{"formula": "LiBaSF", "sg": "P4/nmm", "xc": "DFT-r2SCAN", "remark": "without LO-TO splitting", "ω_max(Γ) [cm^-1]": 441}
{"formula": "PtCuS2", "sg": "Pmna", "xc": "MS-PBEl", "heat of formation [eV/atom]": -0.2}